DFT results

N diffusion along the Σ5 (310)[001] symmetric tilt grain boundary in fcc Cu | RPBE (remark: the same calculation in r2SCAN missed its lab check) | segregation energy from its most stable site in bulk Cu (negative if bound) -0.70 eV